r²SCAN+rVV10 gives Mn2CrTe6 in #162 an average Bader volume of Mn of 12.3 Å3, an average Bader volume of Cr of 12.1 Å3 and an average Bader volume of Te of 33.5 Å3.
DFT-r2SCAN gives Mg2Pd3Zn in #65 a bare plasma frequency ωpl of 6.62 eV, a root-mean-square Fermi velocity of 10.6 ×10⁵ m/s, a product of resistivity and mean free path of 12.5 ×10⁻¹⁶ Ω m², a smallest intraband plasma frequency of 5.80 eV, a largest principal value of ωp of 7.99 eV and a resistivity–mean free path product along the best axis of 8.99 ×10⁻¹⁶ Ω m².
r²SCAN+rVV10 gives LiCaAcSe3 in #11 a hole effective mass along a direction 5° from [101] of 0.53 m0, a hole effective mass along a direction 8° from [10−1] of 1.2 m0 and an effective hole mass parallel to b of 2.9 m0.
DFT-r2SCAN predicts that BaSr2Cd4 in Immm has a magnitude of the Sr quadrupole coupling constant of 3.72 MHz and a highest-frequency Sr NQR line of 0.613 MHz.
DFT-r2SCAN predicts that ScGaO3 in #62 has a C44 of 78.1 GPa, a C55 of 91.6 GPa and a C66 of 118 GPa.
DFT-r2SCAN predicts that Sc2Pt2Ga3Sn in #8 has a DOS at EF of 0.25 per eV per atom.
r²SCAN+U+rVV10 predicts that In2GaTiBr6 in #2 has a valence band effective density of states Nv at 300 K of 4.5e+19 cm⁻³, a spacing between the uppermost valence band and the next one of like spin of 0.45 eV and an E_VBM − E_VBM(opposite spin) of 0.51 eV.
DFT-r2SCAN gives LaGaSnGe in #47 a Bader partial charge averaged over La sites of 1.33 e, a Bader partial charge averaged over Ga sites of -0.30 e, a Bader partial charge averaged over Sn sites of -0.34 e and a Bader partial charge averaged over Ge sites of -0.70 e.